Simulation summary

compound, symmetry, case, functional, remark, electron effective mass m* [m_0]
O9TeW2, "Cmmm, no. 65", shear strain of +1.5% between the [100] and [001] directions, WC, doubtful, 0.21
ordered W0.25Mo0.75S2, "Imm2, no. 44", -, PBE+D3(BJ), doubtful, 0.58
AlIn5P6, "P3m1, no. 156", -, PBEsol+D3(BJ), -, 0.09
IIn2P, "P-6m2, no. 187", -, DFT (LDA), doubtful, 1.55